Computed values

| formula | case | functional | remark | result |
|---|---|---|---|---|
| acidic Si–N hydrolysis (cluster: SiF3-NHBH2, model for: SiBN, etchant: aq. H3O⁺) | associative pathway, 3 additional explicit waters, etchant concentration 1 mol/L | ωB97M-V/C-PCM//B3LYP-D4 | this method missed its lab check; the change with temperature is unreliable; probably too high, as the hydronium must stay beside the bond; ωB97M-V's Si-N barriers are far below those from measured etch rates | log10 of the reaction rate per bond in 1/s from the Eyring equation at 80 °C with 1 M etchant -5.4; log10 of the reaction rate per bond in 1/s from the Eyring equation at 160 °C with 1 M etchant -3.7 |
| aqueous-phase scission of the germanium–oxygen bond in Ge(OH)3-OGe(OH)3 (a molecular model for GeO2) by the HF2⁻ ion | associative pathway, 2 additional explicit waters, etchant concentration 1 mol/L | ωB97M-V/C-PCM//B3LYP-D4 | this method missed its lab check; the change with temperature is unreliable | log10 of the reaction rate per bond in 1/s from the Eyring equation at 80 °C with 1 M etchant 10.1 |
| wet-etch cleavage of the Si-C bond of Si(OH)3-CF3 by HF2⁻ in water (cluster stand-in for an as-deposited or plasma-exposed low-k film) | associative pathway, 3 additional explicit waters, etchant concentration 1 mol/L | PBE0-D3(BJ)/SMD//B3LYP-D4 | this method missed its lab check; the change with temperature is unreliable | log10 of the reaction rate per bond in 1/s from the Eyring equation at 80 °C with 1 M etchant 2.2 |
| F⁻-assisted H2O2 oxidation of the Si–H bond in Si(SiH3)F2-H in water (Si cluster model) | nonconcerted oxidation, 3 additional explicit H₂O, 1 M preformed etchant complex | r2SCAN-D4/SMD//B3LYP-D4 | this method missed its lab check; the change with temperature is unreliable | log10 k (Eyring, per bond, k in s⁻¹, 80 °C, 1 M preassociated etchant) 6.6 |
| aqueous oxidation of the Si-Si bond of SiHF2-SiH3 (a silicon cluster model) by peracetic acid with HF | nonconcerted oxidation, 3 additional explicit H₂O, 1 M preformed etchant complex | ωB97M-V/C-PCM//B3LYP-D4 | this method missed its lab check; the change with temperature is unreliable | log10 k (Eyring, per bond, k in s⁻¹, 80 °C, 1 M preassociated etchant) 1.8 |
| NH3-mediated hydrolytic Ge–Ge scission of GeH(OH)2-GeH3, a cluster model for germanium, in water | associative pathway, 3 additional explicit waters, etchant concentration 1 mol/L | LC-ωPBE-D3(BJ)/SMD//B3LYP-D4 | this method missed its lab check; the change with temperature is unreliable; ωB97M-V's barriers for Ge and SiGe are far above those from measured etch rates | log10 of the reaction rate per bond in 1/s from the Eyring equation at 80 °C with 1 M etchant -5.6 |
| cleavage of the Si–N bond of the silicon nitride cluster model Si(NH2)2(OH)-NHSiH3 by HF in aqueous solution | associative pathway, 6 additional explicit waters, etchant concentration 1 mol/L | LC-ωPBE-D3(BJ)/SMD//B3LYP-D4 | this method missed its lab check; the change with temperature is unreliable; probably overstates the barrier, as another protonated group would leave first; ωB97M-V's Si-N barriers are far below those from measured etch rates | log10 of the reaction rate per bond in 1/s from the Eyring equation at 80 °C with 1 M etchant 7.0 |
| aqueous cleavage of the Si-H bond of SiH-H on an edge of a ten-atom cage cut from silicon and capped with H, as on a (100) face (a cluster model of silicon) by HF2⁻ with NH4⁺ | associative route in 1 M pre-associated etchant with 3 extra explicit solvent waters | PBE0-D3(BJ)/SMD//B3LYP-D4 | this method missed its lab check; the change with temperature is unreliable | log10 k (Eyring, per bond, k in s⁻¹, 80 °C, 1 M preassociated etchant) -1.2 |
| the aqueous cleavage of the Ge-H bond of GeF3-H by F⁻ | 3 further explicit waters, etchant at 1 mol/L, associative path | DLPNO-CCSD(T)/CBS//B3LYP-D4 plus ωB97M-V/SMD solvation | this method missed its lab check; the change with temperature is unreliable; ωB97M-V's barriers for Ge and SiGe are far above those from measured etch rates | log10 of the reaction rate per bond in 1/s from the Eyring equation at 80 °C with 1 M etchant -4.3 |
| the aqueous cleavage of the Ge-Si bond of Ge(OH)-Si at a corner of a ten-atom cage cut from silicon and capped with H, as on a (111) face, with Si elsewhere (a cluster model of SiGe) by F⁻ | 3 further explicit waters, etchant at 1 mol/L, direct path with no adduct | PBE0-D3(BJ)/SMD//B3LYP-D4 | this method missed its lab check; the change with temperature is unreliable; ωB97M-V's barriers for Ge and SiGe are far above those from measured etch rates | log10 of the reaction rate per bond in 1/s from the Eyring equation at 80 °C with 1 M etchant -10.4 |
| aqueous-phase oxidation of GeH2(SiH3)-SiH3 (a model cluster for SiGe) with Br2 at the Ge-Si bond | concerted oxidation with 3 additional explicit waters, etchant concentration 1 mol L⁻¹ | LC-ωPBE-D3(BJ)/SMD//B3LYP-D4 | this method missed its lab check; the change with temperature is unreliable; ωB97M-V's barriers for Ge and SiGe are far above those from measured etch rates | log10 of the reaction rate per bond in 1/s from the Eyring equation at 80 °C with 1 M etchant -7.0 |
| Si(SiH3)3-Cl + OH⁻ (Si-Cl cleavage in water, cluster model of halogen-etched Si) | no added explicit waters, c(etchant) = 1 mol dm⁻³, adduct-free direct pathway | ωB97M-V/C-PCM//B3LYP-D4 | this method missed its lab check; the change with temperature is unreliable; rough, as its top isn't a saddle; with so few waters the barrier may be far off | log10 of the reaction rate per bond in 1/s from the Eyring equation at 80 °C with 1 M etchant 9.1 |